strontium molybdenum oxide (Sr3MoO6) (space group #12), ε_[010] = -2.25%, uniaxial | PBEsol | atomic volume: 14.5 A^3/atom